Simulation summary

* Na on Ru's site in amorphous Ru50Ti50, mean over sites: PBEsol on r²SCAN geometries (remark: not checked against measurements; a learned potential made the glass; some hops end in hardly any well; only 1 site gave a value; sites were chosen for an easy hop of the host's atom) migration energy for exchange with a neighbouring Ru vacancy 0.07 eV
* Zn-for-Ru substitution in amorphous Ru₄₆W₂₈N₂₆, mean over sites: PBEsol on r²SCAN geometries (remark: not checked against measurements; a learned potential made the glass; only 1 site gave a value; sites were chosen for an easy hop of the host's atom) migration energy for exchange with a neighbouring Ru vacancy 0.22 eV, Ea(vacancy hop) − Ea(Ru self-hop), from barrier difference minus vacancy binding -0.66 eV
* Be-for-Ru substitution in amorphous Ru₃₇Ta₃₇N₂₆, mean over sites: r2SCAN (remark: not checked against measurements; a learned potential made the glass; only 2 sites gave a value; sites were chosen for an easy hop of the host's atom) migration energy for exchange with a neighbouring Ru vacancy 0.83 eV
* Bi-for-Ru substitution in amorphous Ru₅₀Ti₅₀, mean over sites: RPBE on r²SCAN geometries (remark: not checked against measurements; a learned potential made the glass; some hops end in hardly any well; only 2 sites gave a value; sites were chosen for an easy hop of the host's atom) migration energy for exchange with a neighbouring Ru vacancy 0.37 eV
* V atom occupying an Ru site in amorphous Ru₃₇Ta₃₇N₂₆, mean over sites: RPBE on r²SCAN geometries (remark: not checked against measurements; a learned potential made the glass; only 2 sites gave a value; sites were chosen for an easy hop of the host's atom) migration energy for exchange with a neighbouring Ru vacancy 1.06 eV
* Au-for-Ru substitution in amorphous Ru₇₂B₂₈, mean over sites: r2SCAN (remark: not checked against measurements; a learned potential made the glass; some hops end in hardly any well; sites were chosen for an easy hop of the host's atom) migration energy for exchange with a neighbouring Ru vacancy 0.54 eV
* V on Ru's site in amorphous Ru46W28N26, mean over sites: RPBE on r²SCAN geometries (remark: not checked against measurements; a learned potential made the glass; other atoms move most in some hops; some hops don't start from their lowest state; only 2 sites gave a value; sites were chosen for an easy hop of the host's atom) migration energy for exchange with a neighbouring Ru vacancy 0.35 eV